Ag2 S4 Sn1 Ti1 (Pmn21), (110) facet, 10.5 Å film / DFT-HSE06 / surface energy 0.1 J/m²
Ru1 V3 (Fm-3m), (110) facet, 6.3 Å film / DFT-HSE06 (remark: doubtful: it includes the strain energy of another functional's geometry) / surface energy 3.2 J/m²
LaCrAs2 (R-3m), (11-20) surface, 4.0 Å film / DFT-r2SCAN / surface energy 1.0 J/m²
FeSbSe (P21/c), (010) surface, 9.0 Å film / WC (remark: doubtful: it includes the strain energy of another functional's geometry) / surface energy 1.2 J/m²
Cs1 Li2 Sb1 (Pmmn), (100) facet, 14.3 Å film / PET-MAD-S 1.6 (machine-learned potential) / surface energy 0.5 J/m²
CuSn2 (Pnma), (001) surface, 11.7 Å film / DFT (LDA) / surface energy 0.6 J/m²
Co1 In1 Ti2 (C2/m), (100) facet, 6.2 Å film / HSEsol (remark: doubtful: it includes the strain energy of another functional's geometry) / surface energy 1.9 J/m²
As1 Cu4 (I4/m), (110) facet, 4.1 Å film / WC (remark: doubtful: it includes the strain energy of another functional's geometry) / surface energy 1.8 J/m²